Compound & Space group & Case & Theory & Mean outward shift of the defect site's first shell of neighbours [Å] & Largest shift of a host atom [Å] \\
\hline
ordered Ta0.5Nb0.5As0.25P0.75 & Cm & neutral vacant Ta site (Va(Ta)) (next to 6 P), 24 atoms per supercell & r²SCAN & 0.004 & 0.065 \\
Nb4CP3 & P3m1 & neutral C vacancy (site 2 of 2), 48-atom cell & r²SCAN & 0.189 & 0.243 \\
ordered Zr0.25Ti0.75N & Pm-3m & neutral Zr antisite on the Ti site (Zr(Ti)), 32 atoms per supercell & PBEsol & 0.057 & 0.058 \\
PbBr2 & P63mc & neutral Pb vacancy, 24-atom cell & rev-vdW-DF2 & 0.023 & 0.326 \\
Hf2ZrTaO8 & Amm2 & neutral O vacancy (site 6 of 6), 24-atom cell & PBEsol & -0.054 & 0.382 \\
Co7Al9 & Pm-3m & neutral Co-on-Al antisite (next to 8 Al and 6 Co), 32-atom cell & PBEsol & -0.044 & 0.106 \\
indium gallium aluminum nitride (InGa3Al2N6) & P3m1 & neutral vacant N site (Va(N)) (site 1 of 6), 36 atoms per supercell & PBEsol & -0.101 & 0.186 \\
CaCuF4 & I4/mcm & neutral Ca-on-Cu antisite, 24-atom cell & PBE & 0.206 & 0.208 \\
barium zinc oxide (Ba2ZnO3) & C2/c & neutral vacant O site (Va(O)) (site 3 of 4), 24 atoms per supercell & PBEsol & -0.255 & 0.306 \\
ordered Hf1.5Ti1.5CN2 & Cm & neutral vacant Ti site (Va(Ti)) (next to 2 C and 4 N), 36 atoms per supercell & r²SCAN & 0.107 & 0.173 \\
ordered AlSe0.5S0.5 & Pmn2_1 & neutral vacant Al site (Va(Al)) (next to 1 Al and 3 S), 32 atoms per supercell & PBE & 0.143 & 0.782 \\
titanium niobium silicide (TiNbSi4) & Amm2 & neutral vacant Si site (Va(Si)) (site 3 of 4), 30 atoms per supercell & PBE & -0.034 & 0.165 \\
indium aluminum nitride (InAl2N3) & Cm & neutral vacant Al site (Va(Al)) (site 2 of 4), 36 atoms per supercell & PBE & 0.267 & 0.314 \\
ordered Mg0.4Zn0.6S0.8Se0.2 & R3m & neutral S antisite on the Se site (S(Se)), 40 atoms per supercell & PBEsol & -0.086 & 0.107 \\
SnGe7 & P3m1 & neutral Sn vacancy, 32-atom cell & PBEsol & -0.543 & 0.637 \\
titanium molybdenum carbide (TiMoC2) & R-3m & neutral vacant Mo site (Va(Mo)), 28 atoms per supercell & r²SCAN & 0.021 & 0.084 \\
BaSe & I4/mmm & neutral Ba vacancy, under -0.75% of biaxial strain in the (001) plane, 32-atom cell & PBEsol & 0.125 & 0.138 \\
ilmenite-type MgSnO3 & - & neutral vacant Mg site (Va(Mg)), 40 atoms per supercell & PBEsol & 0.134 & 0.200 \\
ordered Ba0.5Sr0.5HfO3 & Cmmm & neutral vacant O site (Va(O)) (site 1 of 2), 30 atoms per supercell & PBE & 0.007 & 0.203 \\
ordered In0.5Al0.5As0.75Sb0.25 & R3m & neutral vacant Sb site (Va(Sb)), 32 atoms per supercell & PBEsol & -0.276 & 0.521 \\
ordered Sn0.2Ge0.1Si0.7 & Imm2 & neutral Ge antisite on the Si site (Ge(Si)) (site 4 of 7), 30 atoms per supercell & r²SCAN & 0.038 & 0.040 \\
MgSiP2O8 & Amm2 & neutral vacant P site (Va(P)) (site 1 of 2), 24 atoms per supercell & r²SCAN & -0.051 & 0.645 \\
ordered Mg0.8Zn0.2O & R-3m & neutral Mg antisite on the Zn site (Mg(Zn)), 40 atoms per supercell & PBEsol & -0.023 & 0.023 \\
YInO3 & R32 & neutral Y vacancy, 30-atom cell & r²SCAN & 0.148 & 0.297 \\